Computed values

Within WC, ZrMnCoSn (F-43m) is found to have a calculated energy band gap of 0.00 eV.
Mo2Co5Rh (Amm2) was studied in MS-PBEl, where its calculated energy band gap equals 0.00 eV.
CrRu₃ (Pmm2) was studied in LDA, where its calculated energy band gap equals 0.00 eV.
Sn₂VMo₂Se₁₀ (P-3m1) was studied in rVV10, where its calculated energy band gap equals 0.00 eV.
YPdSb2 (P4/nmm) was studied in HSE06, where its calculated energy band gap equals 0.00 eV.
Within PBEsol+D3(BJ), Cu2HPTe4 (P1) is found to have a calculated energy band gap of 0.00 eV.
C₁₂H₆N₂O₂S₂ (P2₁/c) (6 GPa) was studied in evGW0@r2SCAN, where its calculated energy band gap equals 2.00 eV.
Ti₄VC₂N₃ (R3m) was studied in HSE06, where its calculated energy band gap equals 0.00 eV.